Calculations on substitutional Au on the Ni site in Y2PtNiC in #123 (sublattice concentration 1/6) with LDA yield a DOS within ~0.4 eV of E_F of 0.499 states/eV per atom.
Calculations on a neutral Ti vacancy defect in TiPd3 in #139 (32-atom supercell) with HSEsol yield a DOS within ~0.4 eV of E_F of 0.468 states/eV per atom.
With PBEsol, we obtain for substitutional Mg on the Cu site in orthorhombic SrCuO2 (sublattice concentration 1/8) a DOS within ~0.4 eV of E_F of 0.211 states/eV per atom.
With r2SCAN, we obtain for a (100)-oriented surface of MnCoSn4 in #97 (slab thickness = 12.9 Å) (remark: doubtful) a surface energy σ of 0.72 J/m².
Calculations on Ga substituting for Sn (next to 11 Ag and 1 Sn) in Ag8Sn3 in C2/m (1 in 9) with r2SCAN yield a DOS within ~0.4 eV of E_F of 0.286 states/eV per atom.
Calculations on neutral Sn on the Ge site (4-fold site) in La2Zn4SnGe3 in #115 (30-atom supercell) with HISS yield a DOS within ~0.4 eV of E_F of 0.298 states/eV per atom.
With HSE06, we obtain for substitutional P on the C site (site 6 of 8) in TiSi7C8 in #8 (sublattice concentration 1/16) a calculated largest energy gap near the Fermi level of 1.486 eV, a calculated HOMO-LUMO energy gap ΔE_HL of 0.349 eV, a total magnetic moment per cell of 1 Bohr magnetons and a maximum site-projected spin moment of 0.474 Bohr magnetons.
Calculations on substitutional Fe on the Mn site (site 1 of 2) in ZnMnSiO5 in #2 (sublattice concentration 1/4) with r2SCAN (remark: not the ground state) yield a substitutional energy of 2.01 eV.